First-principles data

Compound  System  Method  Remark  Quadrupole coupling C_Q of ¹¹⁵In [MHz]  Field-gradient asymmetry η
amorphous In-Zn-O with In:Zn = 2:1  In atom (bonded to 5 O at 2.01 to 2.30 Å), melt-quench model no. 4, without defects  r2SCAN meta-GGA  such values missed their lab check, which had only other elements; a learned potential made the glass  -306  0.62